DFT results

AlTaO4 in Pc was studied in LDA, where its formation energy from the elements equals -3.3 eV atom⁻¹.
Within LDA, HfNb2CrC4 in R3m (remark: doubtful: it includes the strain energy of another functional's geometry) is found to have a formation energy from the elements of -0.5 eV atom⁻¹.